- α-cristobalite SiO2(101) with 2.4 OSiMe3 and 2.4 OH per nm², O atom (in C5H8O2; bonded to H and C; donating an H bond to O) of reacted acetylacetone (enol) (turned into C6H11O2 (with CH3 from the slab, on Si)), coverage 0.61 per nm²: r2SCAN+rVV10 (remark: one of several forms of this termination; other products may be lower) O-H bond distance 0.98 Å, O-C bond distance 1.36 Å, H···O hydrogen-bond length (as donor) 1.80 Å, vertical position with respect to the top non-H surface atom prior to adsorption -2.5 Å